{"formula": "cubic BAs", "sg": "F-43m", "case": "N on As's site, neutral", "xc": "PBEsol", "on-site force constant of N (in any direction) [eV/Å²]": 16.6}
{"formula": "monoclinic ZrO2", "sg": "P21/c", "case": "N on O's site, threefold O site, charge -1", "xc": "HSE06", "on-site force constant of N (softest direction) [eV/Å²]": 4.9, "on-site force constant of N (intermediate direction) [eV/Å²]": 18.2, "on-site force constant of N (stiffest direction) [eV/Å²]": 33.4}